Computed values

[DFT-r2SCAN] Pt4CuAg2Au5 [Amm2]: modulus of elasticity in shear = 40 GPa, Young's modulus (Y) = 110 GPa
[r2SCAN+rVV10] NaBi4S7 [R-3m]: modulus of elasticity in shear = 16 GPa, Young's modulus (Y) = 43 GPa
[DFT-r2SCAN] Pd8InB [P3m1]: modulus of elasticity in shear = 49 GPa, Young's modulus (Y) = 135 GPa
[DFT-r2SCAN] Be3TaN3 [P-6m2]: modulus of elasticity in shear = 195 GPa, Young's modulus (Y) = 466 GPa
[DFT-r2SCAN] ScCuSb [P3m1]: modulus of elasticity in shear = 48 GPa, Young's modulus (Y) = 122 GPa
[DFT (LDA)] RhCu3H [P3m1]: modulus of elasticity in shear = 72 GPa, Young's modulus (Y) = 192 GPa
[DFT-r2SCAN] Ho2ScOsB8 [Pmc2_1, No. 26]: modulus of elasticity in shear = 180 GPa, Young's modulus (Y) = 419 GPa
[DFT-r2SCAN] Mg5Ta4O15 [P3, No. 143]: modulus of elasticity in shear = 43 GPa, Young's modulus (Y) = 121 GPa
[r2SCAN+rVV10] Mo2SeS3 [P3m1, No. 156]: modulus of elasticity in shear = 39 GPa, Young's modulus (Y) = 94 GPa
[DFT-r2SCAN] Ta3Ga2Si4 [Fddd]: modulus of elasticity in shear = 130 GPa, Young's modulus (Y) = 316 GPa
[DFT-r2SCAN] HfSiS [P4/nmm, No. 129]: modulus of elasticity in shear = 99 GPa, Young's modulus (Y) = 240 GPa
[DFT-r2SCAN] Re2C [P6_3/mmc, No. 194]: modulus of elasticity in shear = 282 GPa, Young's modulus (Y) = 693 GPa
[r2SCAN+rVV10] KYSe2 [R-3m, No. 166]: modulus of elasticity in shear = 27 GPa, Young's modulus (Y) = 68 GPa
[r2SCAN+rVV10] RbGa3Te4 [Pbam, No. 55]: modulus of elasticity in shear = 11 GPa, Young's modulus (Y) = 29 GPa
[DFT-r2SCAN] Hf2CuAl9 [P4/mmm]: modulus of elasticity in shear = 48 GPa, Young's modulus (Y) = 126 GPa
[DFT-r2SCAN] LaRhSi3 [I4mm, No. 107]: modulus of elasticity in shear = 66 GPa, Young's modulus (Y) = 167 GPa